Simulation summary

Task: estimate the r2SCAN+rVV10 result for an O₂Si-back-bonded Si dangling bond near the SiO₂/Si(111) interface (1.4 Å into the amorphous SiO2 from interface 1, total charge 0, reaction: Si• + H2O → Si-OH + H) (remark: one path at one site in one model; the bonds that change differ from those named; the released atom ends up bonded, not free; an end point may not be fully relaxed; only one step of a longer route, starting from an intermediate; not checked against measurements).
Answer: energy of the transition state relative to the neutral dangling bond alone and H2O in the gas -0.72 eV and energy of the final state relative to the neutral dangling bond alone and H2O in the gas -1.39 eV